First-principles data

Formula; Symmetry; System; experiment; Method; Result
YBiSeS2; R3m; -; -; the study of doping limits (r²SCAN+rVV10, against HSE06's band edges); "p-type pinning level E_pin − E_VBM 0.14 eV; n-type pinning energy below the CBM 0.31 eV"
Ruddlesden-Popper barium orthoplumbate; -; -; -; the study of doping limits (r²SCAN, against HSE06's band edges); "p-type pinning level E_pin − E_VBM 1.00 eV; n-type pinning energy below the CBM -0.63 eV"
AlSiTe3; P-31m; -; -; r²SCAN+rVV10; mean atomic volume 29.2 Å3/atom
CsCuMo3O10; Pna2_1; -; -; r²SCAN+U; E_form -1.83 eV/atom
LiCu4Ga15As10S10; P-4; -; -; r²SCAN; E_form -0.60 eV/atom
Ac3Si6N11; P4bm; B on Si's site; -; r²SCAN, against HSE06's band edges; "position of the defect's donor level below E_CBM 3.97 eV; B acceptor level above the valence band maximum 0.77 eV; energy separation between the deepest defect level and the nearest band edge 0.77 eV"
(11-20)-oriented CaCdHf2O6 surface; R-3; -; -; the study of adsorption in HSE06 (starting from r²SCAN's structures); E_ads(F) from HSE06 0.25 eV
CoRuAlSi; Pmmm; -; -; r²SCAN; compression modulus 228 GPa
cesium uranate; I4/mmm; -; density = 6.6 g/cm³ (tetragonal, 298 K); r²SCAN+rVV10; "D_calc 6.65 g/cc; energy relative to competing phases -107 meV atom⁻¹; cohesive energy E_c 5.59 eV/atom"
CoIr14Ga16; Fm-3m; -; -; r²SCAN; computed electronic band gap 0.00 eV
CsAsSe6; Pmn2_1; -; -; r²SCAN+rVV10; computed electronic band gap 0.98 eV
Sc3SbS6; C2/m; -; -; r²SCAN; "shear elastic modulus 38 GPa; Young's modulus 93 GPa"
Ca2Y3Ni10Ir2; Imm2; -; -; r²SCAN; magnetic moment per atom 0.00 Bohr magnetons per atom
Al7Te10; R32; (10-10) surface; -; r²SCAN+rVV10; γ_surf 0.37 J m-2
(114)-oriented NiSn3As4 surface; I-42m; NM calculation; -; r²SCAN+rVV10; γ_surf 0.71 J m-2
grossular garnet Ca3Al2Si3O12; -; -; density = 3.595 g/cm³ (grossularite, 298 K); HSE06; "computed minimum direct band gap 7.06 eV; D_calc 3.60 g/cc; energy relative to competing phases -7 meV atom⁻¹"